Calculated properties

When the reaction O-As(NMe2)2* + H2O → O-As(NMe2)(OH)* + HNMe2 (co-reactant's ligand exchange; following O-H* + As(NMe2)3 → O-As(NMe2)2* + HNMe2; the grafted As is bonded to one O of the surface) on SiO2(101) (α-cristobalite, 4.9 single silanols/nm²) (simulation box cross-sectional area: 1.63 nm2) is calculated with RPBE//r²SCAN+rVV10 (remark: not checked against measurements), the adsorption energy prior to reaction (negative values indicate binding) is -0.35 eV, the reaction energy from separated reactants to separated products is -0.34 eV, the ΔE_rxn (separated reactants → separated products, best site found) is -0.45 eV and the energy of the adsorbed products relative to the separated reactants, prior to desorption is 0.94 eV.
We ran RPBE//r²SCAN+rVV10 on the etch step (*N)2SiF2 + HBr(g) → (*N)SiBrF2 + *NH (HBr breaking the Si-N back bond; once the site has reacted with 1 HF; the site also has a dative bond to *NH2) on Si3N4(0001) (β phase) covered by NH2 at 6.0 per nm² and NH at 6.0 per nm² (periodic surface cell, 1.50 nm² in area) (remark: not checked against measurements; a proton is already shared or passed in the adsorbed state) and found that its pre-reaction adsorption energy, negative for a bound state is -0.79 eV.